First-principles data

Calculations on hcp Ti (pressurized to 15 GPa) with DFT-LDA yield an electronic density of states near the Fermi level (within about 0.2 eV) of 0.974 states/eV per atom and a mean Fermi speed of 2.746 10⁵ m/s.
Calculations on hcp Re (P6₃/mmc) (pressurized to 10 GPa) with r2SCAN meta-GGA yield an electronic density of states near the Fermi level (within about 0.2 eV) of 0.725 states/eV per atom, a polarization-averaged intraband plasma energy of 7.901 eV, an ab-plane unscreened plasma frequency of 7.248 eV, a Drude plasma frequency for light polarized along c of 9.066 eV, a ρ0λ averaged over transport directions of 5.893 10⁻¹⁶ Ω m² and an ab-plane ρ × λ of 6.982 10⁻¹⁶ Ω m².